Calculated properties

A neutral Sb-on-P antisite in BaSb₂P (space group C2/m, no. 12) (32-atom host supercell) was studied in PBEsol, where its near-Fermi-level density of states (DOS, window half-width ≈ 0.4 eV) equals 0.168 states/eV per atom.
TaTiPtAl3 (space group P63mc) was studied in r2SCAN, where its near-Fermi-level density of states (DOS, window half-width ≈ 0.4 eV) equals 0.641 states/eV per atom and its energy of mixing ΔE_mix (reference states: Ta₂PtAl₃ and Ti₂PtAl₃, both in space group P63/mmc) equals 30.35 meV/atom.
Within r2SCAN-L, Ge on the In site (site 4 of 4) in In₄Au₃SnBi (space group P3m1, no. 156) (on 1 of 16 sublattice sites) is found to have a near-Fermi-level density of states (DOS, window half-width ≈ 0.4 eV) of 0.364 states/eV per atom.
Within r2SCAN-L, ZrCu₄Zn (space group F4̄3m, no. 216) is found to have a near-Fermi-level density of states (DOS, window half-width ≈ 0.4 eV) of 0.365 states/eV per atom.